At the DFT-PBEsol level, trigonal BaO₆SnW [P312, no. 149] shows a C13 of 48.90 GPa, a C33 of 87.74 GPa, a C44 of 30.01 GPa, a Poisson's ratio (Hill) of 0.324, an isotropic aggregate V<sub>P</sub> of 4.592 km/s and an isotropic aggregate V<sub>S</sub> of 2.342 km/s.

At the HISS level, Sc2CAs [P63/mmc] shows a mean atomic volume of 16.1 Å³/atom.

According to WC, Pb<sub>2</sub>SrS<sub>3</sub> [P-3m1] has a harmonic mean of the directional hole effective masses of 0.263 m₀.

At the PET-OMat-S (machine-learned potential) level, Mg3Hg3Se4Te2 [P3m1] shows a B<sub>0</sub> of 39 GPa.

At the DFT-PBEsol level, InGa<sub>4</sub>AlSb<sub>6</sub> [P3m1] (remark: without LO-TO splitting) shows a highest-frequency Γ mode without LO–TO splitting of 317 1/cm.

At the r2SCAN+SOC level, Ti<sub>2</sub>CSn [R-3m] shows a mean atomic volume of 15.1 Å³/atom.

According to DFT-PBEsol, SrMg<sub>6</sub>Y [P4/mmm] (constrained to the CaMg<sub>6</sub>Y lattice) has a ρ(300 K) of 21.6 uOhm cm.

At the DD-RSH-CAM level, CaReF<sub>6</sub> [R-3] shows a maximum site-projected spin moment of 1.920 μ_B.